Simulation summary

scalar-relativistic CCSD(T) gives an isolated pair of neutral Re and Os atoms (lowest electronic state found, head-on collision, by centre-of-mass energy) (remark: not checked against measurements; lacks spin-orbit coupling, which matters here) a distance of closest approach r0 at E = 10 eV of 1.585 angstrom, a distance of closest approach r0 at E = 30 eV of 1.424 angstrom and a distance of closest approach r0 at E = 100 eV of 1.207 angstrom.
scalar-relativistic CCSD(T) gives a free pair of neutral vanadium and zirconium atoms (lowest-energy state found, zero impact parameter, as a function of c.m. collision energy) (remark: not checked against measurements) a distance of closest approach r0 at E = 30 eV of 1.248 angstrom, a distance of closest approach r0 at E = 100 eV of 1.016 angstrom, a distance of closest approach r0 at E = 1000 eV of 0.577 angstrom and a distance of closest approach r0 at E = 3000 eV of 0.3977 angstrom.